{"formula": "thermal ALD of Ru on Ru(10-11) from Ru(C2H5)Cp(CO)2, then HCOOH", "case": "doses: 10 Pa for 2 s then 100 Pa for 10 s, with 5 s purges", "xc": "a mean-field microkinetic model on RPBE//rev-vdW-DF2 (worse than guessing on published processes)", "remark": "this model missed its lab check; the model has no sink for the precursor's carbon, so any that stays limits growth; no growth of Ru, with solid C favoured; that may be false, as this functional puts deposition too far uphill", "net growth per cycle of ruthenium at a deposition temperature of 100 °C [atoms/nm²]": 0.00, "net growth per cycle of ruthenium at a deposition temperature of 200 °C [atoms/nm²]": 0.00}